First-principles data

[HSE06] SnIn2AgSr (I4mm), (100)-oriented surface, t_film = 4.6 Å: electronic DOS in a window of about ±0.2 eV centered on the Fermi energy = 0.432 states/eV per atom
[HISS] AlAu2Pd2 (I4/mmm), (101)-oriented surface, t_film = 8.6 Å: electronic DOS in a window of about ±0.2 eV centered on the Fermi energy = 0.241 states/eV per atom
[HSE06] Sr3PdP4 (Immm), (100) surface, 11.5 Å film: electronic DOS in a window of about ±0.2 eV centered on the Fermi energy = 0.434 states/eV per atom
[PBEsol] Zn2Rh2Y (P4/mbm), (101)-oriented surface, t_film = 11.2 Å: electronic DOS in a window of about ±0.2 eV centered on the Fermi energy = 0.422 states/eV per atom